* bare W(110), reaction [C6H13S]* + Hf(NMe2)4 → NMe2* + [C6H13S]Hf(NMe2)3 (Hf(NMe2)4 = tetrakis(dimethylamido)hafnium) at a full inhibitor layer of hexanethiol (bound by HexSH → C6H13S* + ½ H2; 6.1 per nm²), 1.48 nm² cell: r2SCAN+rVV10 (remark: not checked against measurements; from a constrained structure, not a true saddle) transition-state energy (relative to the separated reactants) 10.88 eV, activation barrier (from the adsorbed state) 11.32 eV
* SiClN(C(CH3)(NCH3))(CH3) adsorbed on Si-terminated NiSi2(111): rev-vdW-DF2 Si-Cl bond length within the adsorbate 2.10 Å
* MnP-type RhSi(010) with one adsorbed O atom per cell, 142 Å² surface cell: PBEsol + Boltzmann transport (remark: the same calculation in r2SCAN missed its lab check on pure metals) diffuseness 1 - p of electron scattering (share of drift momentum lost, 0 if specular) 0.851, added resistivity times thickness per surface of a thick film (averaged over current directions) 163.10 μΩ cm nm, added resistivity times thickness per surface of a thick film (current along [100]) 280.25 μΩ cm nm, added resistivity times thickness per surface of a thick film (current along [001]) 46.02 μΩ cm nm, diffuse-scattering cross-section per defect 16.6 Å², rise in resistivity times thickness over the clean surface's, scaled to one defect per nm² 31.84 μΩ cm nm
* polar orthorhombic (Pca21) ZrO2 with Sc on 6.25% of the cation sites, compensating vacancies on 1.56% of the O sites and uncompensated vacancies on 3.12% of the O sites, stress-free, one quasi-random Zr30Sc2O61 cell: DFT-HSE06 (remark: not checked against measurements) lattice constant a 5.255 Å, lattice constant b 5.055 Å, lattice constant c 5.080 Å
* Tc–Sn pair (neutral atoms, isolated), pair energy minus the sum of the isolated-atom energies, lowest state found: scalar-relativistic PBE0 (remark: not checked against measurements) interaction energy (1.4 Å apart) 45.22 eV, interaction energy (1.5 Å apart) 29.70 eV, interaction energy (1.6 Å apart) 18.75 eV, interaction energy (1.8 Å apart) 6.272 eV, interaction energy (2 Å apart) 0.557 eV, interaction energy (2.2 Å apart) -1.801 eV
* IrAl (Pm-3m), free-standing 1.06 nm thick (110) film, 5 atomic layers, 300 K, current along [001]: RPBE on rescaled r2SCAN geometries (remark: not checked against measurements) ballistic conductance per width (Fermi level shifted by -0.2 eV) 11.6 G₀/nm, ballistic conductance per width (Fermi level shifted by -0.1 eV) 11.2 G₀/nm, ballistic conductance per width (Fermi level shifted by +0.1 eV) 9.77 G₀/nm, ballistic conductance per width (Fermi level shifted by +0.2 eV) 9.06 G₀/nm
* NH2 adsorbed on bare hexagonal La2O3(0001), coverage 0.83 per nm², intact: ωB97M-V//r2SCAN+rVV10 (remark: not checked against measurements) adsorption energy (negative if bound) -0.56 eV
* (0001)-oriented β-Si3N4 with 6.0 NH2 and 6.0 NH surface species per nm², band of the bend of NH bonded to two Si (the 2nd highest in wavenumber of 4 such; one mode per cell) at the reacting site after the step N-HfCl3* + NH3 → N-HfCl2(NH2)* + HCl (earlier: HfCl4 binds at N-H and loses Cl as HCl), cell area 1.5 nm²: DFT-PBEsol (remark: not checked against measurements; the product may have lower forms) infrared intensity (per cell, field normal to the surface) 2.1 km/mol
* the reaction MoO2I2* + Zn* → MoO2I* + ZnI* on Mo(110): harmonic transition-state theory on RPBE//rev-vdW-DF2 (remark: a bond is so stretched that an adsorbate may be little more than its pieces; the barrier may be too low, as DFT didn't follow the whole path) log10 of the backward rate constant in s⁻¹ (300 °C, per site at unit coverages) 4.7
* m-HfO2, Mn at the Hf position (Mn_Hf), charge +1, spin 2, about C1 symmetry, nucleus: O with 3 Hf at 2.05 to 2.14 Å, 5.19 Å from the atom with the most spin: DD-PBE0 on HSE06 geometries (remark: the ground state is unsure) isotropic ¹⁷O hyperfine coupling a -2.88 MHz, axial ¹⁷O hyperfine coupling b (A∥ = a + 2b) -3.64 MHz, net spin on the atom (in its Voronoi cell) 0.084 electrons
* threefold-coordinated C atom with one dangling bond and three Si neighbours, near the interface between Al2O3 and 4H-SiC(0001), 1.0 Å into the 4H-SiC from interface 2, the C face, (000-1), of 4H-SiC against Al2O3, total charge +1, reaction: C-H → bare C + H in a nearby bond: HISS (remark: one path at one site in one model; the products have a lower arrangement; the same calculation in HSE06 missed its lab check) reverse barrier 2.20 eV, reaction energy (final less initial state) 0.61 eV
* gas-phase reaction CoCl2(tmeda) → CoCl(tmeda) + Cl, tmeda: tetramethylethylenediamine: r2SCAN-D4//PBE0-D3(BJ) bond dissociation enthalpy at 298 K 410.0 kJ/mol